First-principles data

formula & system & functional & closest C(ads)–Ir(surf) contact [Å] & length of the longest C-C bond within the adsorbed species [Å] & d_C–H of the adsorbed species [Å] \\
\hline
cyclo[CCHCHCHCH] on Ir(211) at a preadsorbed O coverage of 5.5 nm⁻² & surface cell area 1.09 nm² & rev-vdW-DF2 & 2.06 & 1.50 & 1.09 \\